Task: estimate the r2SCAN result for Fr2Na3BrCl4 in Cm, monoclinic.
Answer: volumetric mass density 3.809 g cm⁻³, average nearest-neighbor distance 2.928 angstrom, lattice parameter a 15.59 angstrom, cell length b 4.557 angstrom, lattice parameter c 11.00 angstrom and lattice angle β of the conventional cell 124.7 degrees

Task: estimate the r2SCAN result for Al2In2NP2As in Pm, monoclinic.
Answer: volumetric mass density 4.386 g cm⁻³, average nearest-neighbor distance 2.211 angstrom, lattice parameter a 6.265 angstrom, cell length b 3.906 angstrom, lattice parameter c 6.722 angstrom and lattice angle β of the conventional cell 90.83 degrees

Q: What does r2SCAN give for Al2SbAs in P4/mmm, tetragonal?
A: The volumetric mass density is 4.957 g cm⁻³, the average nearest-neighbor distance is 2.757 angstrom, the average distance from As to its 6 nearest neighbors is 2.759 angstrom and the average distance from Sb to its 6 nearest neighbors is 2.759 angstrom.

Task: estimate the r2SCAN result for LiFeF4 in I-4.
Answer: volumetric mass density 1.554 g cm⁻³, average nearest-neighbor distance 1.820 angstrom, lattice parameter a 5.930 angstrom, lattice parameter c 8.435 angstrom and mean bond length between the F site and its 2 nearest neighbours 1.832 angstrom

Task: estimate the HSE06 result for CaSrSeTe in R3m, rhombohedral.
Answer: volumetric mass density 4.393 g cm⁻³, average nearest-neighbor distance 3.105 angstrom, lattice parameter a 4.464 angstrom, lattice parameter c 21.97 angstrom and mean bond length between the Ca site and its 6 nearest neighbours 3.111 angstrom

Q: What does r2SCAN give for Cu3Ga in Fm-3m, cubic?
A: The volumetric mass density is 8.892 g cm⁻³, the average nearest-neighbor distance is 2.509 angstrom, the lattice parameter a is 5.794 angstrom and the mean bond length between the Cu site and its 8 nearest neighbours is 2.509 angstrom.

Q: What does r2SCAN give for CsRbLiInH6 in P3m1, trigonal?
A: The volumetric mass density is 3.356 g cm⁻³, the average nearest-neighbor distance is 2.198 angstrom, the lattice parameter a is 6.207 angstrom, the lattice parameter c is 5.134 angstrom and the mean bond length between the In site and its 6 nearest neighbours is 1.957 angstrom.

Q: What does r2SCAN give for CdF2 in Pnma?
A: The volumetric mass density is 6.951 g cm⁻³, the average nearest-neighbor distance is 2.273 angstrom, the cell length b is 3.557 angstrom, the lattice parameter c is 6.929 angstrom and the average distance from Cd to its 7 nearest neighbors is 2.317 angstrom.
Experimentally, CdF2 (Fm-3m) has a density of 6.33 g/cm³ (298 K).

Task: estimate the r2SCAN result for W3Al2Si4 in C2, monoclinic.
Answer: volumetric mass density 9.535 g cm⁻³, average nearest-neighbor distance 2.537 angstrom, lattice parameter a 4.686 angstrom, cell length b 8.154 angstrom, lattice parameter c 6.543 angstrom and lattice angle β of the conventional cell 90.17 degrees

Task: estimate the r2SCAN result for ZnHfN2 in I-42d, tetragonal.
Answer: volumetric mass density 8.407 g cm⁻³, average nearest-neighbor distance 2.053 angstrom, lattice parameter a 4.700 angstrom, lattice parameter c 9.724 angstrom and mean bond length between the Hf site and its 4 nearest neighbours 2.047 angstrom

Task: estimate the r2SCAN result for BaSrGa2 in P4/mmm.
Answer: volumetric mass density 4.788 g cm⁻³, average nearest-neighbor distance 3.345 angstrom, lattice parameter a 4.038 angstrom, lattice parameter c 7.750 angstrom and mean bond length between the Ga site and its 14 nearest neighbours 3.685 angstrom

Q: What does r2SCAN give for Pt3HgO6 in Cmmm?
A: The volumetric mass density is 12.27 g cm⁻³, the average nearest-neighbor distance is 2.038 angstrom, the lattice parameter a is 7.283 angstrom, the cell length b is 10.36 angstrom, the lattice parameter c is 3.165 angstrom and the mean bond length between the Hg site and its 8 nearest neighbours is 2.459 angstrom.
As measured, Pt3HgO6 (phase not stated) has a density of 12.33 g/cm³ (pycnometry).

Q: What does r2SCAN give for CaInPd2 in P4/mmm?
A: The volumetric mass density is 8.047 g cm⁻³, the average nearest-neighbor distance is 2.910 angstrom, the average distance from Ca to its 8 nearest neighbors is 2.910 angstrom and the average distance from In to its 8 nearest neighbors is 2.910 angstrom.

Task: estimate the r2SCAN result for Co4FeNi3 in Im-3m, cubic.
Answer: volumetric mass density 8.820 g cm⁻³, average nearest-neighbor distance 2.427 angstrom, lattice parameter a 5.605 angstrom and mean bond length between the Ni site and its 8 nearest neighbours 2.427 angstrom

Q: What does r2SCAN give for Cd7ZnS8 in P3m1, trigonal?
A: The volumetric mass density is 4.667 g cm⁻³, the average nearest-neighbor distance is 2.503 angstrom, the lattice parameter a is 4.112 angstrom, the lattice parameter c is 26.94 angstrom and the mean bond length between the S site and its 4 nearest neighbours is 2.522 angstrom.

Q: What does r2SCAN give for NiPdAgIn in Pmmm, orthorhombic?
A: The volumetric mass density is 10.38 g cm⁻³, the average nearest-neighbor distance is 2.757 angstrom, the lattice parameter a is 3.709 angstrom, the cell length b is 4.081 angstrom, the lattice parameter c is 4.099 angstrom and the mean bond length between the Ni site and its 12 nearest neighbours is 2.804 angstrom.

Q: What does PBEsol give for K4Li4SeS3 in I4mm, tetragonal?
A: The volumetric mass density is 2.288 g cm⁻³, the average nearest-neighbor distance is 2.742 angstrom, the lattice parameter a is 6.110 angstrom, the lattice parameter c is 13.97 angstrom, the average distance from Se to its 4 nearest neighbors is 2.604 angstrom and the average distance from S to its 4 nearest neighbors is 2.509 angstrom.

Task: estimate the r2SCAN result for InGeSb2 in R-3m.
Answer: volumetric mass density 6.848 g cm⁻³, average nearest-neighbor distance 2.932 angstrom, lattice parameter a 4.147 angstrom, lattice parameter c 21.05 angstrom and mean bond length between the Ge site and its 6 nearest neighbours 2.894 angstrom

Q: What does r2SCAN give for HfRuCu4 in F-43m, cubic?
A: The volumetric mass density is 11.29 g cm⁻³, the average nearest-neighbor distance is 2.535 angstrom, the lattice parameter a is 6.797 angstrom and the mean bond length between the Ru site and its 16 nearest neighbours is 2.849 angstrom.

Q: What does r2SCAN give for ScYTl2Te3S in Pm, monoclinic?
A: The volumetric mass density is 6.327 g cm⁻³, the average nearest-neighbor distance is 2.948 angstrom, the lattice parameter a is 7.346 angstrom, the cell length b is 4.248 angstrom, the lattice parameter c is 8.463 angstrom and the lattice angle β of the conventional cell is 107.9 degrees.

Q: What does r2SCAN give for Ca2SnSe3 in P-3m1, trigonal?
A: The volumetric mass density is 4.483 g cm⁻³, the average nearest-neighbor distance is 2.986 angstrom, the lattice parameter a is 4.225 angstrom, the lattice parameter c is 10.44 angstrom and the mean bond length between the Se site and its 6 nearest neighbours is 2.997 angstrom.

Q: What does r²SCAN+D3(BJ) give for As2Sb2S3Se3 in R3m, rhombohedral?
A: The volumetric mass density is 5.120 g cm⁻³, the average nearest-neighbor distance is 2.655 angstrom, the lattice parameter a is 3.820 angstrom, the lattice parameter c is 55.93 angstrom and the mean bond length between the As site and its 6 nearest neighbours is 2.695 angstrom.

Q: What does r2SCAN give for LiNiTe2 in R-3m, rhombohedral?
A: The volumetric mass density is 6.179 g cm⁻³, the average nearest-neighbor distance is 2.709 angstrom, the lattice parameter a is 3.806 angstrom and the mean bond length between the Li site and its 6 nearest neighbours is 2.980 angstrom.

Q: What does PBEsol give for ZnLuGaSe2STe in P1?
A: The volumetric mass density is 5.698 g cm⁻³, the average nearest-neighbor distance is 2.408 angstrom, the lattice parameter a is 6.142 angstrom, the cell length b is 6.163 angstrom, the lattice parameter c is 6.424 angstrom and the mean bond length between the Lu site and its 4 nearest neighbours is 2.752 angstrom.